Formula & Space group & Theory & Result \\
\hline
Zn₄Te₃Se & P-43m & PET-OMAD-S+D3(BJ) (machine-learned potential) & G_VRH 23.78 GPa; Young's modulus (Voigt–Reuss–Hill average) 62.67 GPa; highest Γ-point phonon frequency of the simulation cell 205.6 cm⁻¹; enthalpy of mixing ΔH_mix from the F-43m end members ZnSe and ZnTe 15.29 meV/atom \\
TiSn₄S₁₀ & C2/m & PET-MAD-S 1.6+D3(BJ) (machine-learned potential) & G_VRH 22.39 GPa; Young's modulus (Voigt–Reuss–Hill average) 56.21 GPa; Hill-averaged Poisson ratio 0.255 \\
SnSi₃C₂Ge₂ & Pm & PET-MAD-S 1.6 (machine-learned potential) & G_VRH 63.60 GPa; Young's modulus (Voigt–Reuss–Hill average) 160.1 GPa; Hill-averaged Poisson ratio 0.259; empirically predicted hardness HV 9.603 GPa; polycrystalline P-wave velocity 6.436 km s⁻¹; transverse elastic wave velocity in the polycrystal 3.673 km s⁻¹ \\
InGaPAs & Pm & r2SCAN & G_VRH 39.44 GPa; Young's modulus (Voigt–Reuss–Hill average) 99.61 GPa; enthalpy of mixing ΔH_mix from the Pmn21 end members In₂PAs and Ga₂PAs 17.51 meV/atom; Hill-averaged Poisson ratio 0.263; empirically predicted hardness HV 5.955 GPa; polycrystalline P-wave velocity 4.955 km s⁻¹ \\